Calculated properties

compound	symmetry	theory	PBEsol high-frequency dielectric constant
AgSbP$_2$S$_6$	No. 163	PBEsol, on the structure from r2SCAN+rVV10	8.36